First-principles data

We ran r2SCAN+rVV10 on CoGe2(110)/ZnSiAs2(101) and found that its interface dipole Δ is -0.02 eV. We ran r²SCAN on trigonal Ba3Fe2SnO9 (P-3m1) and found that its Curie temperature is 321 K, its spin-wave stiffness constant D is 111 meV Å² and its exchange stiffness A is 1.8 pJ/m. We ran r2SCAN with spin–orbit coupling on Sc2FeGa3 (P63/mmc) and found that its magnetocrystalline energy is 0.099 meV per magnetic atom. When orthorhombic W2RuIr (Pmma) is calculated with r²SCAN, the EFG asymmetry parameter η at the Ru site is 0.18, the electric field gradient Vzz at Ir is -1.67 ×10²¹ V/m² and the EFG asymmetry parameter η at the Ir site is 0.31.